Computed values

At the LAK on r2SCAN geometries level, an O atom (bonded to 1 In and 2 Ga; 2.79 Å from the defect) at an O vacancy (charge 0; the missing O was bonded to 2 Ga and 1 Zn; nearest metals Ga at 1.5 Å, Ga at 1.8 Å, Ga at 3.2 Å, Zn at 3.3 Å and Zn at 3.4 Å) in amorphous InGaZnO_x (In/Ga/Zn molar ratio 1/1/2) (remark: such values missed their lab check; a learned potential made the glass; includes a lasting rearrangement of the glass) shows a nuclear quadrupole coupling constant C_Q of ¹⁷O of 5.69 MHz.
According to LAK on r2SCAN geometries, a Ga atom (bonded to 4 O; 3.02 Å from the defect) at an O vacancy (charge +2; the missing O was bonded to 1 In, 1 Ga and 2 Zn; nearest metals Zn at 2.2 Å, Zn at 2.4 Å, In at 2.4 Å, Ga at 3.0 Å and In at 3.6 Å) in non-crystalline InGaZnO₄ (remark: such values missed their lab check; a learned potential made the glass; includes a lasting rearrangement of the glass) has a ⁷¹Ga quadrupole coupling C_Q (eQV_zz/h) of 33.1 MHz.
At the PBEsol on rescaled r2SCAN geometries level, interstitial O paired with W substituting for Cu in Cu (copper) [Fm3̄m] (108-site supercell, pair separation 4.11 Å, 1 common host neighbor, O coordinated by 6 Cu) (remark: not checked against measurements) shows an E_bind (> 0 attractive, < 0 repulsive) of 0.061 eV.
At the rev-vdW-DF2 level, the bond scission of adsorbed CH₃NH₂ that gives CH₃* and NH₂* on the Si-terminated (111) surface of NiSi₂ shows a r(C···N) of the scissile bond in the transition structure of 2.19 Å, an absolute value of the transition-state imaginary frequency, frozen slab of 526 cm-1, a net charge on the adsorbate at the saddle point (Bader partitioning) of -0.42 e and a ZPE correction to the forward barrier of -0.15 eV.
According to r2SCAN+rVV10, wurtzite AlN with Dy on 33.3% of the cation sites (stress-free, one quasi-random Al32Dy16N48 cell) has a longitudinal wave velocity along the c axis at constant electric displacement of 6.85 km/s.
At the r2SCAN molecular dynamics level, one impact of a neutral 5 eV H atom on two-dimensional MoS₂ monolayer (incident along the normal, aimed at a point 0.1 Å from the highest Mo atom, on a line that passes 1.77 Å from S at the top and 1.80 Å from S at the top, slab at 0 K, depths below the host's highest atom, negative above it) (remark: one trajectory, not a mean) shows a projectile depth after 12.3 fs of 0.13 Å, a projectile depth after 14.5 fs of -0.49 Å, a projectile depth after 16.6 fs of -1.10 Å, a projectile depth after 18.7 fs of -1.71 Å, a projectile depth after 20.8 fs of -2.32 Å and a projectile depth after 22.9 fs of -2.93 Å.
At the B2GP-PLYP-D3(BJ)//ωB97X-D3(BJ) level, the SnFCl₂ + Cl⁺ + 2e⁻ channel in the electron ionization of gas-phase SnFCl₃ (remark: not checked against measurements) shows a thermochemical onset at 0 K of 16.39 eV.
According to rev-vdW-DF2//r2SCAN+rVV10, the reaction O-H* + MoO2Cl2 → O-MoO2Cl* + HCl at a full inhibitor layer of butanethiol (bound by BuSH + OH* → C4H9S* + H2O; 3.3 per nm²) on a-HfO₂ with an OH site density of 6.7 sites/nm² (1.19 nm² supercell) (remark: not checked against measurements; one patch of a glass that a learned potential made; the top may be a constrained point on the way into the layer) has a transition-state level, with the zero of energy at the separated reactants of -0.13 eV and a shift of the transition-state energy by the inhibitor, inhibited less uninhibited surface, each at its best site of 0.67 eV.
At the r2SCAN + T-matrix and Boltzmann transport level, Se_Ge in zinc-blende GeSi [F4̄3m] (ordered cell, 1 × 10²⁰ defects per cm³, each with charge +1 and 1 unpaired spin, no phonon scattering by free carriers) (remark: this method missed its lab check on dopants that give free carriers; leaves out scattering by the defect's spin or reorientation; the real, disordered material conducts heat much less well) shows an average defect scattering rate of 0.5 THz phonons from mass contrast alone of 7.4e-05 ns⁻¹, an average defect scattering rate of 1 THz phonons from mass contrast alone of 0.0013 ns⁻¹, an average defect scattering rate of 1.5 THz phonons from mass contrast alone of 0.0079 ns⁻¹, an average defect scattering rate of 2 THz phonons from mass contrast alone of 0.036 ns⁻¹, an average defect scattering rate of 3 THz phonons from mass contrast alone of 0.58 ns⁻¹ and an average defect scattering rate of 4 THz phonons from mass contrast alone of 0.72 ns⁻¹.
At the LAK on r2SCAN geometries level, an In atom (bonded to 5 O; 2.85 Å from the defect) at interstitial H (charge +1; as a hydroxyl; nearest metals Zn at 2.3 Å, Zn at 2.4 Å, In at 2.6 Å, In at 2.6 Å and In at 2.8 Å) in amorphous In-Ga-Zn oxide (In:Ga:Zn = 3:1:2) (remark: such values missed their lab check, which had only other elements; a learned potential made the glass) shows a C_Q (e²qQ/h) of ¹¹⁵In of 205 MHz.
At the r2SCAN with HSE06 band edges level, Re on La's site in hexagonal La2O3 [P-3m1] (remark: such peaks were too low in GaN) shows a peak emission energy Eem for hole capture at charge 0 (if radiative) of 1.83 eV.
At the ωB97X-D3(BJ) level, gaseous ZnMe(tBu)⁺ (doublet, cation of: (tert-butyl)(methyl)zinc) shows a Hirshfeld atomic charge of Zn of 0.61 e, a methyl ligand charge (Hirshfeld) of -0.03 e, a Hirshfeld charge on the tert-butyl group of 0.42 e, a Hirshfeld atomic spin population of zinc of 0.12, a CH3 spin population (Hirshfeld) of 0.12 and a Hirshfeld spin population on the tert-butyl ligand of 0.75.
According to rev-vdW-DF2, SiN(CH₃)₂* + H* → HN(CH₃)₂* + Si* on an Si-terminated Mo₅Si₃(110) slab (remark: the saddle is only one stage's, and another may be higher; DFT didn't follow the whole path) has a r(N···Si) of the scissile bond in the transition structure of 1.88 Å, a N–H distance in the transition state, forming bond of 1.45 Å, an absolute value of the transition-state imaginary frequency, frozen slab of 1346 cm-1, a net charge on the adsorbate at the saddle point (Bader partitioning) of -0.07 e and a ZPE correction to the forward barrier of -0.07 eV.
According to r2SCAN+rVV10, the reaction C2H4(g) → C2H4* (addition to dangling bonds; one C atom bonds to the bare site) at a bare Si atom at a step's edge on otherwise H-terminated 4H-SiC(0001̄) with bilayer steps (H bonded to a neighbouring Si, A = 2.62 nm² per cell) (remark: not checked against measurements) has an energy of the product relative to the separated reactants of -1.01 eV.
According to PBEsol + defect scattering theory, Al vacancy in Al3Nb [I4/mmm] (the 4d Al site, D022 structure) (remark: not checked against measurements; only the initial slope, as a whole at.% may add far less; may not be converged with the cell's size) has a direction-averaged residual resistivity per atomic percent in the dilute limit of 110 μΩ cm per at.%.
At the r2SCAN+rVV10 level, (dimethylamino)trimethylsilane adsorbed on AlN(0001), with NH2 on three in four of the top Al atoms and NH3 on the rest (1.00 nm² cell) (remark: not checked against measurements; the polar slab has an unscreened field) shows an adsorption energy for molecular (undissociated) adsorption, negative if favorable of -0.62 eV.
At the r2SCAN+rVV10 level, the reaction C=C + H2O → C(OH)-CH of one molecule with one C=C bond in hydrogenated amorphous carbon (a-C:H, 36 at.% H, C₉₆H₅₄ cell) (at one 1.34 Å bond picked as typical, with the attacked C bonded to 1 H and 2 C, and the double bond's other C to 1 H and 2 C at angles of 119° and 121° to the bond, in the product) (remark: the glass is a bond-switching model) shows a Bader charge on the attacked C atom of 0.53 e, a Bader charge of the double bond's other C of 0.04 e, a Bader charge on the O atom of the molecule of -1.17 e and a transferred-H Bader charge of 0.01 e.
According to HSE06 on r2SCAN geometries, the P42/mnm phase of SnO₂ containing 1.7×10²¹ tungsten atoms per cm³ in place of 6.25% of its tin atoms (periodic neutral impurities, r2SCAN lattice of the undoped host, spin-orbit coupling neglected) (remark: not checked against measurements; dopant states pin the Fermi level, so the carrier count is an estimate) has a calculated mean energy of the majority-spin W d level in the gap (above the valence band edge) of 2.59 eV, a calculated bottom of the majority-spin W d level in the gap (above the valence band edge) of 2.58 eV, a calculated top of the majority-spin W d level in the gap (above the valence band edge) of 2.61 eV, a filling of the majority-spin W d level in the gap of 100 % and a share on W of the majority-spin W d level in the gap of 73 %.
At the RPBE//rev-vdW-DF2 level, the bond scission of adsorbed CH₂CHCH that gives C₂H₂* and CH₂* on the Si-terminated (111) surface of CoSi₂ (remark: not checked against measurements) shows a reaction energy for separately adsorbed reactants and products of 0.08 eV.
At the ωB97X-D3(BJ) level, the gas-phase conversion of AlH(CH₃)₂ to AlH(SiHCl₂)(CH₃) via silylation by SiH₂Cl₂ with release of CH₄ shows an activation entropy at 298 K and 1 bar relative to the separated reactants on the singlet surface of -161.1 J/(mol K) and a ZPVE term in the enthalpy barrier for the singlet channel with respect to infinitely separated reactants of 1.9 kJ/mol.
At the ωB97M-V//ωB97X-D3(BJ) level, the gas-phase negative-ion formation process BaI + e⁻ → I⁻ + Ba (remark: not checked against measurements; the neutral has a lower form) shows a thermochemical onset at 0 K of 0.13 eV.
At the r2SCAN+rVV10 level, the reaction O-H* + Hf(MeCp)2Me2 → O-Hf(MeCp)2Me* + CH4 (Hf(MeCp)2Me2 = dimethylbis(methylcyclopentadienyl)hafnium) on a-Al₂O₃ with an OH site density of 7.2 sites/nm² (2.22 nm² supercell) (remark: not checked against measurements; one patch of a glass that a learned potential made; the slab has a lower form) shows a ΔE, separated reactants → adsorbed products of -2.90 eV, a reaction energy including product desorption, relative to the separated reactants of -2.64 eV and a product desorption energy of 0.25 eV.
At the rev-vdW-DF2 level, gaseous Ga2(C2H4S2)2(Me)2 (C2H4S2 has SMILES [S-]CC[S-]) (from the crystal with space group P-1, 1 formula unit per primitive cell) (remark: a free molecule has an imaginary mode) shows a permanent electric dipole moment (μ) of 0.00 D, a lowest harmonic wavenumber of 13 cm-1, a mean Ga–S bond distance of 2.350 Å and a mean Ga–C bond distance of 1.964 Å.
According to DFT (r2SCAN), P substituting for Co at the coincidence interface of Si-terminated CoSi2(111) with N-terminated WC-type TaN(0001) (area per solute 0.86 nm², supercell with 7:12 surface cells, rotation angle 10.9°, in-plane strains in TaN of -2.2% and -2.2%) (remark: this method missed its lab check; an idealized interface, with no sites tried inside the TaN; a lower structure may exist; the clean interface may be only metastable; the conductor would break within itself first; the fracture surfaces are metastable) has a Rice-Wang change in cleavage work per impurity atom (negative when embrittling), impurity left on the CoSi₂ side of the cleaved interface of -1.01 eV and a solute effect on work of separation, ΔW_sep per unit area, solute on the CoSi₂ cleavage surface of -0.19 J/m^2.